r²SCAN+rVV10//rev-vdW-DF2 run on the reaction Ir(MeCp)(chd)* → Ir(chd)* + (MeCp)* on Ir(211) precovered with 5.5 H per nm², 1.82 nm² cell, chd: 1,3-cyclohexadiene (remark: the same calculation in rev-vdW-DF2 missed its lab check on clean surfaces' barriers; it binds differently on the clean surface) finished: ETS(covered) − ETS(clean), both relative to the gas phase = 0.64 eV
rev-vdW-DF2 run on the reaction Ru(dmpd)2* → Ru(dmpd)* + dmpd* on Ru(0001) precovered with 1.3 dmpd per nm², 1.59 nm² cell, dmpd: 2,4-dimethylpentadienyl (remark: this method missed its lab check on clean surfaces' barriers; the clean surface's value is doubtful; the clean surface was searched harder than the layer; the saddle is mainly another motion than the bond's breaking; it binds differently on the clean surface) finished: ETS(covered) − ETS(clean), both relative to the gas phase = 1.27 eV